First-principles data

- BaTiO3 in the perovskite structure with 1 Y and 1 Al substituting for Ba and Ti, respectively, per 8 f.u., monoclinic Cm, one special quasirandom structure, stress-free, pseudocubic axes a ≤ b ≤ c: PBEsol (remark: the same calculation in r2SCAN+rVV10 missed its lab check; the cell is polar, so this may be a frozen ferroelectric's response) soft-mode frequency along a 64 cm-1, soft-mode frequency along b 64 cm-1, soft-mode frequency along c 79 cm-1, soft-mode share of the ionic permittivity along a 0.22, soft-mode share of the ionic permittivity along b 0.22, soft-mode share of the ionic permittivity along c 0.14
- (Zr, Li)-codoped rock-salt MgO (2 Zr and 4 Li replacing Mg, 16 formula units), most stable configuration found, fully relaxed, C2/m symmetry, pseudocubic a ≤ b ≤ c: r²SCAN+rVV10 (remark: this method missed its lab check) soft-mode frequency along a 253 cm-1, soft-mode frequency along b 257 cm-1, soft-mode frequency along c 257 cm-1, soft-mode share of the ionic permittivity along a 0.18, soft-mode share of the ionic permittivity along b 0.12, soft-mode share of the ionic permittivity along c 0.12
- CaTiO3 in the perovskite structure with 1 Na and 1 Ta substituting for Ca and Ti, respectively, per 8 f.u., one special quasirandom structure, stress-free, space group P1, pseudo-cubic axes ordered a ≤ b ≤ c: PBEsol (remark: the same calculation in r2SCAN+rVV10 missed its lab check; the perovskite cell's tilts and polarity may come from its cation order; the cell is polar, so this may be a frozen ferroelectric's response) soft-mode frequency along a 85 cm-1, soft-mode frequency along b 50 cm-1, soft-mode frequency along c 209 cm-1, soft-mode share of the ionic permittivity along a 0.30, soft-mode share of the ionic permittivity along b 0.73, soft-mode share of the ionic permittivity along c 0.13
- (001)-stacked superlattice of perovskite-structured SrTiO3 and SrHfO3, 3/1 period, free-standing, monoclinic Pc, apc ≤ bpc: LDA (remark: the same calculation in r2SCAN+rVV10 missed its lab check; functionals disagree on how polar it is; the cell is polar, so this may be a frozen ferroelectric's response; omits the quantum motion that keeps real SrTiO3 non-polar) soft-mode frequency along a 51 cm-1, soft-mode frequency along b 51 cm-1, soft-mode frequency along c 146 cm-1, soft-mode share of the ionic permittivity along a 0.17, soft-mode share of the ionic permittivity along b 0.17, soft-mode share of the ionic permittivity along c 0.34
- halite-structure MgO with 2 Zr and 2 vacancies on the Mg sublattice per 16 formula units, most stable configuration found, fully relaxed, C2/m symmetry, pseudocubic a ≤ b ≤ c: LDA (remark: the same calculation in r2SCAN+rVV10 missed its lab check) soft-mode frequency along a 383 cm-1, soft-mode frequency along b 239 cm-1, soft-mode frequency along c 239 cm-1, soft-mode share of the ionic permittivity along a 0.15, soft-mode share of the ionic permittivity along b 0.20, soft-mode share of the ionic permittivity along c 0.20
- (001)-stacked superlattice of perovskite-structured CaTiO3 and CaZrO3, period of 1 + 1 cation layers, stress-free P21 structure, a ≤ b in pseudocubic notation: PBEsol (remark: the same calculation in r2SCAN+rVV10 missed its lab check; the cell is polar, so this may be a frozen ferroelectric's response) soft-mode frequency along a 74 cm-1, soft-mode frequency along b 197 cm-1, soft-mode frequency along c 128 cm-1, soft-mode share of the ionic permittivity along a 0.13, soft-mode share of the ionic permittivity along b 0.25, soft-mode share of the ionic permittivity along c 0.15
- (111)-stacked superlattice of perovskite-structured BaTiO3 and CaTiO3, 2/2 superlattice, fully relaxed, space group R3, pseudocubic axes with a ≤ b ≤ c: r²SCAN+rVV10 (remark: this method missed its lab check; the cell is polar, so this may be a frozen ferroelectric's response) soft-mode frequency along a 168 cm-1, soft-mode frequency along b 168 cm-1, soft-mode frequency along c 168 cm-1, soft-mode share of the ionic permittivity along a 0.22, soft-mode share of the ionic permittivity along b 0.22, soft-mode share of the ionic permittivity along c 0.22
- perovskite SrZrO3 with 1 In for Zr and 1 F for O in 8 formula units, lowest arrangement found, stress-free, space group P1, pseudocubic axes a ≤ b ≤ c: r²SCAN+rVV10 (remark: this method missed its lab check) soft-mode frequency along a 216 cm-1, soft-mode frequency along b 216 cm-1, soft-mode frequency along c 116 cm-1, soft-mode share of the ionic permittivity along a 0.19, soft-mode share of the ionic permittivity along b 0.18, soft-mode share of the ionic permittivity along c 0.12